When In1 Mg1 Pt1 (F-43m, no. 216) is calculated with PBEsol (remark: doubtful), the PtIn2–PtMg2 mixing energy (Fm-3m endmembers as reference) is -48.06 meV/atom.
We ran PBEsol on Ca1 F6 Ni1 (R-3, no. 148) (uniaxial ε_[1-100] = +4.5%, ε_⊥ = 0) (remark: without LO-TO splitting) and found that its top zone-centre optical mode is 622 1/cm.
We ran r2SCAN on Pb3SnSe4 (P4/mmm) (remark: without LO-TO splitting) and found that its top zone-centre optical mode is 142 1/cm.
We ran r²SCAN+SOC on Cl1 In1 S2 Sr1 (C2/m, no. 12) and found that its computed energy band gap is 2.2 eV.